crystal	space group	case	functional	computed band gap [eV]	observed
CsNaPH	P3m1	-	HISS	2.16	-
ZnHgMg2S4	I-42m, #121	(100) face, 8.5 Å film	DFT-HSE06	2.67	-
ThSi2	P6/mmm	(11-20) surface, 12.3 Å film	DFT-HSE06	0.00	bulk ThSi2 (β, P6/mmm): band gap = 0 eV (a metal, no gap)
ScNiC2	-	(100) film, about 8 Å thick	HISS	0.00	-
SnCdPbS3	P3m1, #156	-	DFT-r2SCAN	0.65	-
Tl4HgS2	P-1, #2	(100) face, 7.8 Å film	vdW-DF-C09	0.95	-
HfCs2Cl4Br2	C2/m, #12	(100) face, 19.1 Å film	WC	3.69	-
Ag2CaLi2As2	R-3m, #166	(10-11) face, 11.2 Å film	HISS	0.87	-
ordered Si0.75Ge0.25S2	I-42m, #121	-	HSE06+D3(BJ)	2.40	-
B5P2AsSb2	Imm2, #44	(010) face, 6.8 Å film	HISS	1.13	-
MoHf4Ge3	I4/mcm, #140	(101) face, 7.0 Å film	DFT-HSE06	0.00	-
Bi2Eu3S4F4	I4/mmm, #139	isolated sheet, 2 layers	HSE06+D3(BJ)	0.00	-